{"formula": "GaAs", "case": "O–B complex (O_{As}–B_{Ga}), charge 0, spin 1/2, about C3v symmetry", "xc": "PBEsol on HSE06 geometries", "remark": "this charge is never the stable one", "N↑ − N↓ summed over all As atoms [electrons]": 0.22, "N↑ − N↓ summed over all B atoms [electrons]": 0.44, "N↑ − N↓ summed over all Ga atoms [electrons]": 0.30, "N↑ − N↓ summed over all O atoms [electrons]": 0.03}
{"formula": "alpha-quartz SiO2", "case": "Ga–As complex (Ga_{Si}–As_{Si}), charge +1, spin 1/2, about C1 symmetry", "xc": "HSE06 hybrid DFT", "remark": "HSE06, which gave the structure, may spread the hole too far", "N↑ − N↓ summed over all As atoms [electrons]": 0.00, "N↑ − N↓ summed over all Ga atoms [electrons]": -0.01, "N↑ − N↓ summed over all O atoms [electrons]": 1.02, "N↑ − N↓ summed over all Si atoms [electrons]": -0.01}